Simulation summary

Crystal  Symmetry  Method  Remark  Log moment slope with log volume  Hydrostatic bulk modulus [GPa]
Sr3Fe2NbO9  P-3m1  r²SCAN+U  -  0.11  169
Ti5VC3  Cmmm  r²SCAN  -  12.6  199
Ti3Ni  Pm-3n  r²SCAN  -  1.93  139
TbCo4B  P6/mmm  r²SCAN  4f moments left out  1.29  166
NbMnRh2  P4/mmm  r²SCAN  -  0.73  207
TiCoNiIn  F-43m  r²SCAN  -  0.71  156
Ta4Cr9  R-3m  r²SCAN  -  4.75  221
TbCr4Al8  I4/mmm  r²SCAN  4f moments left out  0.99  97.2
Sr6AgGa  I4/mmm  r²SCAN  -  0.10  18.0
TiMnCu4Ga2  P4/mmm  r²SCAN  -  0.37  138
ZrCoNiSn  F-43m  r²SCAN  -  0.94  151
Er2Mg  I4/mmm  r²SCAN  4f moments left out  0.25  43.9
Mn2GaC MAX phase  P6_3/mmc  r²SCAN  -  0.70  164
V3W3Al2  R32  r²SCAN  -  4.45  216
La5Sn3I  P6_3/mcm  r²SCAN  -  0.27  50.8
Ca8Zn2Ga  C2/m  r²SCAN  -  1.39  24.5